Computed values

formula; symmetry; system; functional; remark; highest zone-center phonon frequency [cm⁻¹]
tetragonal CdHgBr2I2; P-4m2, tetragonal; +1.5% biaxial strain in the (001) plane; PBE+D3(BJ); without LO-TO splitting; 165
orthorhombic VPt2NiSi2; Pmc21, orthorhombic; -; SevenNet-0 (machine-learned potential); without LO-TO splitting; 373
Mg2CdPAs; P3m1; -; PBE; without LO-TO splitting; 288
tetragonal Ta3WSi4C8; I-4m2, tetragonal; -; PET-OMAD-S (machine-learned potential); without LO-TO splitting; 749
HfC; P63mc; -1% biaxial strain in the (0001) plane; PBE; without LO-TO splitting; 660
rhombohedral ordered Cd0.125Zn0.875Te; R3m, rhombohedral; -; bond-order (force field); without LO-TO splitting; 238
orthorhombic PbSi5C4Ge2; Pmm2, orthorhombic; -; GFN1-xTB (tight binding); without LO-TO splitting; 627
monoclinic Bi3Sb; Pm, monoclinic; -; LDA; without LO-TO splitting; 121